When the reaction O-In(NMe2)2* + H2O → O-In(NMe2)(OH)* + HNMe2 (co-reactant's ligand exchange; following O-H* + In(NMe2)3 → O-In(NMe2)2* + HNMe2; the grafted In is bonded to one O and one OH of the surface) on OH-terminated α-cristobalite SiO2(101) with 4.9 OH nm⁻² as single silanols (1.63 nm² cell) is calculated with transition-state theory on r²SCAN+rVV10 (remark: this method missed its lab check on barriers; a barrierless path may exist; a lower path may exist; the products lie above the transition state; the starting surface has a lower form), the base-10 log of the elementary-step rate constant, in s⁻¹, from the adsorbed initial state at 100 °C is 11.1, the base-10 log of the elementary-step rate constant, in s⁻¹, from the adsorbed initial state at 200 °C is 11.5, the base-10 log of the elementary-step rate constant, in s⁻¹, from the adsorbed initial state at 300 °C is 11.8 and the base-10 log of the elementary-step rate constant, in s⁻¹, from the adsorbed initial state at 400 °C is 12.0.

We ran r2SCAN on a Se dopant on a N site (Se_N) in InAl7N8 in Cm (an ordered alloy, on the 2a site with 4 Al neighbours at a mean 1.94 Å) and found that its net atomic charge of Se from Bader analysis, defect charge state +1 is -1.66 e.

When the EI channel yielding rearranged [N(Si(CH3)3)2]⁺ and neutral MoF5 from gas-phase MoF5(N(Si(CH3)3)2), with 2 electrons outgoing (hmds: bis(trimethylsilyl)amido) is calculated with B2GP-PLYP-D3(BJ)//ωB97X-D3(BJ) (remark: not checked against measurements), the Eth (thermochemical, 0 K) is 8.42 eV.

When a vacancy of La in rhombohedral LaAlO3 in R-3c (net spin 3 μB at charge 0 and 2 μB at charge -1) is calculated with HSE06 (remark: the spin is unsure), the ΔQ (0/-1) is 3.06 amu^½ Å and the maximum atomic displacement between charge states 0 and -1 is 0.20 Å.

When the bound C–vacancy pair, with the vacancy on the Nb site, in niobium disilicide in P6222 is calculated with r²SCAN+rVV10 on rescaled r²SCAN geometries (remark: not checked against measurements), the base-10 logarithm of the number of vacancies per host atom needed to bind half of the carbon atoms at 100 °C is -15.0, the base-10 logarithm of the number of vacancies per host atom needed to bind half of the carbon atoms at 400 °C is -8.8 and the base-10 logarithm of the number of vacancies per host atom needed to bind half of the carbon atoms at 800 °C is -5.8.

We ran optB88-vdW//rev-vdW-DF2 on the dissociation of adsorbed SiCl2N(CH3)2 to adsorbed N(CH3)2 and SiCl2 on Si-terminated HfSi(210) (lattice constants b < c < a) (remark: the same calculation in rev-vdW-DF2 missed its lab check) and found that its activation energy (Ea) relative to the adsorbed reactant state is 0.70 eV.

When the reaction Ru(C2H5)Cp(CO)2* → Ru(C2H5)Cp(CO)* + CO* on Ru(0001) precovered with 10.1 O per nm² (1.59 nm² cell) is calculated with RPBE//rev-vdW-DF2 (remark: any barrier to entering the layer is left out), the transition-state energy referenced to the vapor-phase reactant is 1.73 eV.

We ran rev-vdW-DF2 on the cleavage of CH2CNH* into CH2CN* and H* on Al/Cu-terminated η2-CuAl(001) (setting with b shortest and a longest) (remark: this method missed its lab check) and found that its activation energy (Ea) relative to the adsorbed reactant state is 1.52 eV and its transition-state energy referenced to the vapor-phase reactant is -1.29 eV.